Simulation summary

| Compound | Space group | Theory | Average nearest-neighbor distance around Ti (CN = 15) [Å] |
|---|---|---|---|
| Hf2TiCu3Ga3 | Amm2 | r2SCAN | 2.972 |